DFT results

With r²SCAN, we obtain for NiPtW2 in I4/mmm, No. 139 a density of states within about 0.4 eV of the Fermi level of 0.779 states/eV per atom and an energy relative to the Pmmm order of 14.81 meV/atom.